1. compressively strained SiO$_2$/Si(001) (1.5% biaxial), Si atom (bonded to 3 Si at 2.34 to 2.40 Å; 3.5 Å from the defect's centre; 7.6 Å into the Si from the interface) at a Si vacancy (charge -1; spin moment 1 μB; 7.7 Å into the Si from the interface) in a stack: PBEsol ΔSCF on HSE06 geometries (remark: atoms' shifts narrowly missed their lab check; one small model of the interface; the frozen core made Si's shifts 12% too large in test molecules) final-state contribution to the Si 2p core-level shift relative to the same atom without the defect -0.20 eV
2. Si(001) with an overlayer of Si$_4$O$_5$N$_2$, Si atom (bonded to 1 N at 1.80 Å and 3 Si at 2.29 to 2.45 Å; 1.0 Å from the defect's centre; 1.3 Å into the amorphous Si4O5N2 from the interface) at an N vacancy (charge -1; 1.6 Å into the amorphous Si4O5N2 from the interface) in a stack: PBEsol ΔSCF on HSE06 geometries (remark: atoms' shifts narrowly missed their lab check; one small model of the interface; the frozen core made Si's shifts 12% too large in test molecules; includes this model's interface dipole) Si 2p final-state shift, referenced to the mean peak position in the interior of the pristine Si 0.46 eV